An O atom (in HO2; bonded to O, and to Hf of the surface) of reacted H2O2 (split into HO2 (on Hf) and H (on O)) on clean (001) face of HfO2 in the monoclinic phase (surface concentration Γ = 0.95 nm⁻²) was studied in r2SCAN+rVV10 (remark: the surface is metastable, as it has a lower form; other products may be lower), where its d(O–O) equals 1.49 Å, its length of the O-Hf bond to the substrate equals 2.09 Å and its perpendicular height above the outermost heavy atom of the adsorbate-free substrate equals 0.2 Å.